Calculated properties

PBE+D4 predicts that the (110) surface of CaSO4 [F-43m] (12.0 Å film) (remark: doubtful: it includes the strain energy of another functional's geometry) has an E_surf of 0.19 J/m².
DFT (LDA) predicts that the ZrPtSi(1 1 0) surface [F-43m, #216] (8.7 Å thick film) (remark: doubtful: it includes the strain energy of another functional's geometry) has an E_surf of 2.38 J/m².